With r²SCAN, we obtain for the 151Eu Mössbauer spectrum of orthorhombic EuFe2Al8 (space group Pbam, no. 55) a europium isomer shift referenced to EuF3 of -7.6 mm/s, a Eu Mössbauer quadrupole coupling constant e²qQ of -10.35 mm/s, a principal EFG component V_zz at the Eu site of -8.23 ×10²¹ V/m² and an EFG asymmetry parameter η at the Eu site of 0.42.
Calculations on the 151Eu Mössbauer spectrum of tetragonal EuZn11 (space group I4_1/amd, no. 141) with r²SCAN yield a europium isomer shift referenced to EuF3 of -9.9 mm/s, a Eu Mössbauer quadrupole coupling constant e²qQ of -1.37 mm/s, a principal EFG component V_zz at the Eu site of -1.09 ×10²¹ V/m² and an EFG asymmetry parameter η at the Eu site of 0.00.
Calculations on the 151Eu Mössbauer spectrum of Eu3HgO (space group Pm-3m) with r2SCAN+rVV10 yield a europium isomer shift referenced to EuF3 of -7.4 mm/s, a Eu Mössbauer quadrupole coupling constant e²qQ of -26.95 mm/s, a principal EFG component V_zz at the Eu site of -21.4 ×10²¹ V/m² and an EFG asymmetry parameter η at the Eu site of 0.00.
Calculations on the 151Eu Mössbauer spectrum of orthorhombic EuHg5 (space group Cmmm, no. 65) with r²SCAN yield a europium isomer shift referenced to EuF3 of -10.3 mm/s, a Eu Mössbauer quadrupole coupling constant e²qQ of -3.53 mm/s, a principal EFG component V_zz at the Eu site of -2.81 ×10²¹ V/m² and an EFG asymmetry parameter η at the Eu site of 0.57.
Calculations on the 151Eu Mössbauer spectrum of monoclinic EuAgP4O12 (space group P2_1/c, no. 14) with r²SCAN yield a europium isomer shift referenced to EuF3 of -0.1 mm/s.
With r²SCAN, we obtain for the 151Eu Mössbauer spectrum of monoclinic EuZn2Sn2 (space group P2_1/m, no. 11) a europium isomer shift referenced to EuF3 of -12.4 mm/s, a Eu Mössbauer quadrupole coupling constant e²qQ of 3.69 mm/s, a principal EFG component V_zz at the Eu site of 2.94 ×10²¹ V/m² and an EFG asymmetry parameter η at the Eu site of 0.35.
With r²SCAN, we obtain for the 151Eu Mössbauer spectrum of tetragonal EuYPb6 (space group P4/mmm, no. 123) a europium isomer shift referenced to EuF3 of -10.2 mm/s, a Eu Mössbauer quadrupole coupling constant e²qQ of 2.98 mm/s, a principal EFG component V_zz at the Eu site of 2.37 ×10²¹ V/m² and an EFG asymmetry parameter η at the Eu site of 0.01.
With r²SCAN, we obtain for the 151Eu Mössbauer spectrum of monoclinic Eu2HoTaO6 (space group P2_1/c, no. 14) a europium isomer shift referenced to EuF3 of -12.2 mm/s, a Eu Mössbauer quadrupole coupling constant e²qQ of -13.34 mm/s, a principal EFG component V_zz at the Eu site of -10.6 ×10²¹ V/m² and an EFG asymmetry parameter η at the Eu site of 0.14.
With r²SCAN, we obtain for the 151Eu Mössbauer spectrum of orthorhombic RbEuMnO3 (space group Cmcm, no. 63) a europium isomer shift referenced to EuF3 of -1.7 mm/s.
Calculations on the 151Eu Mössbauer spectrum of orthorhombic Eu2Ir3Ga9 (space group Cmcm, no. 63) with r²SCAN yield a europium isomer shift referenced to EuF3 of -8.0 mm/s, a Eu Mössbauer quadrupole coupling constant e²qQ of -3.44 mm/s, a principal EFG component V_zz at the Eu site of -2.74 ×10²¹ V/m² and an EFG asymmetry parameter η at the Eu site of 0.22.
With r²SCAN, we obtain for the 151Eu Mössbauer spectrum of Cs4EuMg3F12 (space group R-3m) a europium isomer shift referenced to EuF3 of -14.7 mm/s, a Eu Mössbauer quadrupole coupling constant e²qQ of 3.58 mm/s, a principal EFG component V_zz at the Eu site of 2.85 ×10²¹ V/m² and an EFG asymmetry parameter η at the Eu site of 0.00.
Calculations on the 151Eu Mössbauer spectrum of trigonal EuZnIO6 (space group P312, no. 149) with r²SCAN yield a europium isomer shift referenced to EuF3 of 0.5 mm/s.
With r2SCAN+rVV10, we obtain for the 151Eu Mössbauer spectrum of cubic K2LiEuCl6 (space group Fm-3m, no. 225) a europium isomer shift referenced to EuF3 of 0.9 mm/s.
With r2SCAN+rVV10, we obtain for the 151Eu Mössbauer spectrum of orthorhombic FrEuMnSe3 (space group Cmcm, no. 63) a europium isomer shift referenced to EuF3 of -5.0 mm/s, a Eu Mössbauer quadrupole coupling constant e²qQ of 5.99 mm/s, a principal EFG component V_zz at the Eu site of 4.76 ×10²¹ V/m² and an EFG asymmetry parameter η at the Eu site of 0.06.
With r²SCAN, we obtain for the 151Eu Mössbauer spectrum of SrEuNiO2Br2 (space group I4mm) a europium isomer shift referenced to EuF3 of -10.6 mm/s, a Eu Mössbauer quadrupole coupling constant e²qQ of 9.28 mm/s, a principal EFG component V_zz at the Eu site of 7.39 ×10²¹ V/m² and an EFG asymmetry parameter η at the Eu site of 0.29.
Calculations on the 151Eu Mössbauer spectrum of monoclinic KEuVSe4 (space group P2_1/m, no. 11) with r2SCAN+rVV10 yield a europium isomer shift referenced to EuF3 of -10.3 mm/s, a Eu Mössbauer quadrupole coupling constant e²qQ of 9.20 mm/s, a principal EFG component V_zz at the Eu site of 7.32 ×10²¹ V/m² and an EFG asymmetry parameter η at the Eu site of 0.70.
Calculations on the 151Eu Mössbauer spectrum of trigonal EuMg5Sb4 (space group P-3m1, no. 164) with r2SCAN+rVV10 yield a europium isomer shift referenced to EuF3 of -11.7 mm/s, a Eu Mössbauer quadrupole coupling constant e²qQ of -0.56 mm/s, a principal EFG component V_zz at the Eu site of -0.44 ×10²¹ V/m² and an EFG asymmetry parameter η at the Eu site of 0.00.
With r²SCAN, we obtain for the 151Eu Mössbauer spectrum of orthorhombic La3EuO4Cl4 (space group Pmm2, no. 25) a europium isomer shift referenced to EuF3 of 0.6 mm/s.
With r2SCAN+rVV10, we obtain for the 151Eu Mössbauer spectrum of tetragonal ordered Cs0.5K0.5EuBi (space group P4mm, no. 99) a europium isomer shift referenced to EuF3 of -9.5 mm/s, a Eu Mössbauer quadrupole coupling constant e²qQ of 5.95 mm/s, a principal EFG component V_zz at the Eu site of 4.73 ×10²¹ V/m² and an EFG asymmetry parameter η at the Eu site of 0.06.
Calculations on the 151Eu Mössbauer spectrum of rhombohedral Eu3As2S8 (space group R-3c, no. 167) with r2SCAN+rVV10 yield a europium isomer shift referenced to EuF3 of -11.6 mm/s, a Eu Mössbauer quadrupole coupling constant e²qQ of -15.39 mm/s, a principal EFG component V_zz at the Eu site of -12.2 ×10²¹ V/m² and an EFG asymmetry parameter η at the Eu site of 0.38.
With r²SCAN, we obtain for the 151Eu Mössbauer spectrum of tetragonal LiEu(SO4)2 (space group P-4n2, no. 118) a europium isomer shift referenced to EuF3 of -1.5 mm/s.
With r²SCAN, we obtain for the 151Eu Mössbauer spectrum of tetragonal Eu2Sc2Ge2O (space group I4/mmm, no. 139) a europium isomer shift referenced to EuF3 of -8.7 mm/s, a Eu Mössbauer quadrupole coupling constant e²qQ of 3.06 mm/s, a principal EFG component V_zz at the Eu site of 2.44 ×10²¹ V/m² and an EFG asymmetry parameter η at the Eu site of 0.00.
Calculations on the 151Eu Mössbauer spectrum of orthorhombic EuYPd2 (space group Amm2, no. 38) with r²SCAN yield a europium isomer shift referenced to EuF3 of -4.1 mm/s, a Eu Mössbauer quadrupole coupling constant e²qQ of 2.65 mm/s, a principal EFG component V_zz at the Eu site of 2.11 ×10²¹ V/m² and an EFG asymmetry parameter η at the Eu site of 0.06.
With r²SCAN, we obtain for the 151Eu Mössbauer spectrum of monoclinic EuIn4 (space group C2/m, no. 12) a europium isomer shift referenced to EuF3 of -11.4 mm/s, a Eu Mössbauer quadrupole coupling constant e²qQ of 5.22 mm/s, a principal EFG component V_zz at the Eu site of 4.15 ×10²¹ V/m² and an EFG asymmetry parameter η at the Eu site of 0.56.